Simulation summary

- Au$_{2}$CuSn (space group R3m): SG4 E$_{f}$ -0.05 eV/atom